Computed values

Task: estimate the transition-state theory on optB88-vdW//r2SCAN+rVV10 result for the reaction O-[C4H12NSi]* + CoCp2 → O-Co(C5H5)* + [C4H12NSi]C5H5 (CoCp2 = bis(cyclopentadienyl)cobalt) at a full inhibitor layer of bis(dimethylamino)dimethylsilane (bound by SiMe2(NMe2)2 + H* → SiC4H12N* + C2H7N; 0.7 per nm²) on methylated amorphous SiO2 as a model for SiOCH, with 2.8 Si–CH3 nm⁻² and 1.4 OH nm⁻² (A = 1.45 nm², P = 10 Pa) (remark: not checked against measurements; from a constrained structure, not a true saddle; one patch of a glass that a learned potential made; the final products' energy is unknown; the slab may have a lower form; with estimated vibrations).
Answer: log10(net TOF / s⁻¹) at 150 °C, without competing reactions -43.9, log10(net TOF / s⁻¹) at 250 °C, without competing reactions -35.5 and log10(net TOF / s⁻¹) at 350 °C, without competing reactions -29.8

Q: What does r2SCAN with semicore states give for an O atom (bonded to 1 In and 2 Ga at 1.86 to 2.17 Å) in low-density a-InGaZnO4 (ρ = 5.24 g/cm³) (melt-quench model no. 3, without defects) (remark: such values missed their lab check; a learned potential made the glass)?
A: The ¹⁷O QCC (C_Q) is 2.94 MHz.

Q: What does LAK on r2SCAN geometries give for an O atom (bonded to 4 Zn; 3.74 Å from the defect) at interstitial H (charge -1; as a hydroxyl; nearest metals In at 2.4 Å, Zn at 2.5 Å, Zn at 2.6 Å, Zn at 2.8 Å and Zn at 2.9 Å) in a-InZnO (In:Zn = 1:3) (remark: such values missed their lab check; a learned potential made the glass; it may ionize in a larger cell; metals trap two of the electrons, and in HSE06 such forms are almost never as stable as charge +1; includes a lasting rearrangement of the glass)?
A: The ¹⁷O QCC (C_Q) is -2.16 MHz.

Q: What does scalar-relativistic PBE0 give for a single gas-phase pair of neutral S and Ag atoms (ΔE = E_pair − ΣE_atom, lowest electronic state identified) (remark: not checked against measurements)?
A: The interaction potential at an internuclear distance of 1.2 Å is 41.90 eV, the interaction potential at an internuclear distance of 1.3 Å is 26.43 eV, the interaction potential at an internuclear distance of 1.4 Å is 16.33 eV, the interaction potential at an internuclear distance of 1.5 Å is 9.629 eV, the interaction potential at an internuclear distance of 1.6 Å is 5.169 eV and the interaction potential at an internuclear distance of 1.8 Å is 0.315 eV.

Task: estimate the r2SCAN+rVV10 result for a free-standing (101) slab of tetragonal (P42/nmc) HfO2 with 6 cation layers (3.6 × 3.6 × 5.2 Å cell setting, bare surfaces, 1 Hf replaced by Mg in the topmost cation layer and 1 O removed from the slab per 45 Å² cell) (remark: not checked against measurements; includes the doped film's leaving its phase).
Answer: average effective coordination number (ECN) of magnesium atoms 4.5, average bond length around magnesium 2.109 Å, mean net atomic charge of Mg from Bader analysis 1.72 e, minimum Mg–oxygen vacancy separation 3.82 Å and bond-vector change averaged over bonds far from the dopants 0.49 Å

Q: What does ωB97X-D3(BJ) give for gaseous AlCl2(dmp) (name: dichloro(3-dimethylaminopropyl)aluminium)?
A: The zero-point energy EZP is 4.745 eV.

Task: estimate the r²SCAN result for wurtzite GaN with Mg on 16.7% of the cation sites and Si on 16.7% of the cation sites ((0001) film at -2% biaxial strain, one quasi-random Ga32Mg8Si8N48 cell) (remark: the same calculation in r2SCAN+rVV10 missed its lab check).
Answer: εxx^∞ (x ⊥ c) 4.91 and ion-clamped dielectric constant parallel to c 5.19

Task: estimate the PBEsol on r2SCAN+rVV10 geometries result for a rutile TiO2/ZrO2 (001) superlattice (7 and 1 cation planes in turn, stress-free, space group Pmna, the ideal rutile cell's axes a ≤ b) (remark: not checked against measurements).
Answer: average BEC of Ti along a 6.01 e, mean Born charge of titanium in the b direction 6.01 e, avg. Ti Born effective charge (BEC, cc component) 7.26 e, average BEC of Zr along a 5.92 e, mean Born charge of zirconium in the b direction 5.92 e and avg. Zr Born effective charge (BEC, cc component) 7.67 e

Task: estimate the rev-vdW-DF2 result for Ru(PF3)5 adsorbed on Ru(0001) with an I precoverage of 2.5 nm⁻² (lateral cell area: 1.59 nm²) (remark: the layer has a lower arrangement that the search missed; the search may have missed a lower arrangement of the layer).
Answer: Bader net charge Q_ads -0.14 e, ΔWF on adsorption 0.12 eV and highest-frequency harmonic mode of the adsorbate 906 cm^-1

Q: What does PBE0-D3(BJ)//ωB97X-D3(BJ) give for the reactant complex of the gas-phase reaction Mo(cyclo[CH2CHCHCHCHCHCH])(CO)2 + B(OH)(OSiH3)2 → MoH(cyclo[CH2CHCHCHCHCHCH])(OB(OSiH3)2)(CO)2 (singlet; second reactant: a molecular model of boron's hydroxyl; surface modeled: silica) (remark: not checked against measurements)?
A: The H − H(separated reactants) at 298 K is -120.0 kJ/mol.

Task: estimate the r²SCAN result for vanadium (V, which isn't a vacancy) on Zr's site in monoclinic ZrO2 (space group P21/c) (charge +1, atom: Zr with 7 O at 2.04 to 2.34 Å, 3.9 Å from the defect).
Answer: net Bader charge on Zr in the ground state 2.66 e and Bader charge difference Δq of Zr (defective minus pristine crystal) 0.00 e

Task: estimate the r2SCAN on r2SCAN+rVV10 geometries result for a surface Co atom (bonded to 7 Si, and to Hf of the adsorbate; 0.6 Å below the adsorbate-free surface's top heavy atom; one of 3 alike) beside intact adsorbed Hf(NEtMe)4 on bare CoSi2(111), ending in a Si-Co-Si trilayer (coverage 0.91 per nm²).
Answer: net Bader charge of the cobalt atom in the ground state -1.14 e and final-state partial charge on Co from Bader analysis, including the charge of the core hole -0.85 e